Task: estimate the r2SCAN result for a free-standing 0.68 nm thick (110) film of molybdenum disilicide (I4/mmm) (3 layers of atoms, upper face decorated with ordered fluorine adatoms (5.6 nm⁻²), J ∥ [1-10], T = 300 K) (remark: not checked against measurements).
Answer: ballistic conductance per unit width 3.72 G₀/nm, ballistic conductance normalised to cross-sectional area 0.425 ×10¹⁵ S/m², ratio of ballistic conductance per cross-sectional area to that of the bulk 3.77, conductivity normalised by its bulk value at the same constant τ 2.67 and fraction of the adsorbate-free film's ballistic conductance along the same lattice direction 0.651